Calculated properties

MnCuF4 (Cmmm); CHGNet 0.3.0 (machine-learned potential); lowest zone-center optical phonon frequency (negative if imaginary) -235.2 1/cm
In2O2BrI (P4mm); PBE+D3(BJ); lowest zone-center optical phonon frequency (negative if imaginary) -70.28 1/cm
Hf3S4Se2 (P-3m1); PBE+D3(BJ); lowest zone-center optical phonon frequency (negative if imaginary) 20.59 1/cm
tetragonal WSi2 (I4/mmm), -2.4% biaxial strain in the (001) plane; GGA-PBE; lowest zone-center optical phonon frequency (negative if imaginary) 280.6 1/cm